Simulation summary

[r2SCAN+rVV10] 1 ML H(fcc)/Ru(0001), reaction RuCp2 → Ru(C5H5)* + C5H5* (RuCp2 = bis(cyclopentadienyl)ruthenium), slab cell with a surface area of 1.01 nm² (remark: not checked against measurements): reaction energy from the separated reactants to the adsorbed products, with the surface annealed = 0.19 eV
[optB88-vdW//r2SCAN+rVV10] bare amorphous HfO2 substrate, reaction [C6H6N]* + Ru(tmm)(CO)3 → [C6H6N]Ru(tmm)(CO)2* + CO (Ru(tmm)(CO)3 = tricarbonyl(trimethylenemethane)ruthenium) at a full inhibitor layer of aniline (bound by aniline → C6H6N* + H*; 1.7 per nm²), less one molecule per cell,, slab cell with a surface area of 1.19 nm² (remark: not checked against measurements; one patch of a glass that a learned potential made; the reference layer relaxed to a lower form): reaction energy with the products still adsorbed, referenced to the separated reactants = -0.22 eV, reaction energy from the separated reactants to the separated products = 0.04 eV